When the (001) intermetallic TiTaMo₂ surface [Cmcm] (9.0 Å film) is calculated with GGA-PBEsol, the electron work function is 4.65 eV.

When Pb substituting for Cu in KCuS [Pnma] (1 in 8) is calculated with GGA-PBEsol, the theoretical largest E_g near the Fermi energy is 0.729 eV and the theoretical occupied-unoccupied gap is 0.000 eV.

We ran r²SCAN+SOC on S on the P site (site 1 of 2) in LaYIr₂P₂O₂ [P4mm] (1 in 8) and found that its substitution energy is 0.86 eV.

We ran r²SCAN on a neutral missing In atom in Ag₂In₂GeO₆ [C2/m] (33-atom cell, from the pure elements) and found that its E_form is 7.18 eV.

We ran rev-vdW-DF2+SOC on a sheet of PuOI [P4/nmm] (2 layers) (remark: doubtful) and found that its electron work function is 4.55 eV.

We ran r²SCAN+SOC on a neutral missing N atom (site 4 of 4) in hafnium zirconium niobium nitride Hf₂ZrNbN₄ [Pmm2] (32-atom cell, from the pure elements) (remark: doubtful: it includes the strain energy of another functional's geometry) and found that its E_form is 3.69 eV.

We ran GGA-PBEsol on the (110) intermetallic Zr₂MoRh surface [Fm-3m] (9.2 Å film) and found that its surface formation energy is 2.26 J/m2.

We ran r²SCAN on the scandium platinum sulfide Sc₆PtS₂ [P-62m] and found that its atomic volume is 19.0 A^3/atom.

When a neutral missing Si atom in lanthanum rhodium indium silicide La₃RhIn₃Si₂ [P31m] (27-atom cell) is calculated with r²SCAN, the density of states within about 0.4 eV of the Fermi energy is 0.482 states/eV per atom.

We ran rVV10 on Te substituting for S in InSbS [C2/m] (1 in 12) and found that its theoretical largest E_g near the Fermi energy is 0.680 eV and its theoretical occupied-unoccupied gap is 0.680 eV.

We ran GGA-PBEsol on a (11-20) slab of magnesium rhodium tin germanide Mg₄Rh₂SnGe [P-6m2] (4.4 Å film) and found that its surface formation energy is 1.12 J/m2.

We ran GGA-PBEsol on neutral Ta on the Ga site in intermetallic Ta₄CuGa [I422] (24-atom cell) and found that its density of states within about 0.4 eV of the Fermi energy is 0.777 states/eV per atom.

When As on the Te site (site 2 of 4) in TaWS₂Te₂ [P3m1] (1 in 12) is calculated with HSE06+D3(BJ) (remark: doubtful: the average over energy may be far from the value at the Fermi level itself, and can even change the other way), the density of states within about 0.4 eV of the Fermi energy is 0.394 states/eV per atom.

When LaYGeSe [R3m] is calculated with MS1, the theoretical VBM–CBM gap is 0.00 eV.

When a (010)-oriented slab of ruthenium silicide Ru₂Si (about 8 Å thick, with Pd for the outermost Ru) is calculated with HSE, the theoretical VBM–CBM gap is 0.00 eV.

When Mo on the Al site in tungsten aluminum oxide WAlO₄ [C2/m] (1 in 8) is calculated with r²SCAN (remark: doubtful: the cells may differ in a second way, such as a distortion that only some of them made, so their differences needn't come from the stated change), the a is 9.201 Å, the cell parameter along the b axis is 5.739 Å, the lattice parameter c is 4.598 Å, the mean dopant-site bond length (CN = 6) is 2.051 Å and the ΔV/V (per-atom volumes) is 2.121 %.